Computed values

Crystal & Space group & System & Method & Remark & Result & measured \\
\hline
TiCu3O4 & #8 & - & r²SCAN & - & computed band gap 0.00 eV & TiCu3O4 (phase not stated): optical gap 2.15 eV (powder, Tauc plot with exponent 1/2, UV-Vis DRS Tauc plot) \\
HfSn2S4Se2 & #12 & 2D slab, 1 layer thick & r2SCAN+rVV10 & - & electron affinity (EA) 5.52 eV & - \\
Zr6GeBi2 & P-62m & - & HSE & - & computed band gap 0.00 eV & - \\
SrNiIn4 & #63 & - & r²SCAN & - & cell parameter a 4.496 Å; cell parameter along the b axis 17.13 Å; lattice parameter c 7.323 Å; ρ 7.132 g/cm³; average distance from each atom to its closest neighbor 2.817 Å; shortest interatomic contact 2.550 Å & - \\
L12 PdCu3(311) slab & - & d_slab = 4.4 Å & r²SCAN & - & computed band gap 0.00 eV & bulk PdCu3 (Fm-3m): band gap 0 eV (a metal, no gap) \\
TlHF2 & - & (100) film, about 9 Å thick (on the ordered crystal's own axes), with Cl for the outermost F & r²SCAN & - & computed direct gap E_g,dir 3.371 eV & - \\
Ba2NiP(11-20) slab & #160 & d_slab = 8.2 Å & rev-vdW-DF2 & - & DOS near E_F (about ±0.2 eV) 0.587 states/eV per atom & - \\
Sc2Hf3ZrAl6 & Imm2 & - & r²SCAN & - & mean nearest-neighbour (NN) distance of hafnium for a coordination number of 12 2.984 Å & - \\
Tm & - & (001) film, about 8 Å thick, with La for the outermost Tm & PBEsol+SOC & doubtful & DOS near E_F (about ±0.2 eV) 4.625 states/eV per atom & - \\
IrP2(010) slab & #14 & d_slab = 14.5 Å & HLE17 & - & work function φ 6.06 eV & - \\
ZrAgZnSn & #47 & Cd incorporated on the Sn sublattice, 1 out of 8 & r2SCAN+rVV10 & - & ΔE_sub 0.72 eV & - \\
WMo2S5Te & - & neutral S vacancy (site 2 of 5) in a sheet, 27-atom cell & GGA-PBEsol & doubtful & valence band maximum below the vacuum level 5.02 eV & - \\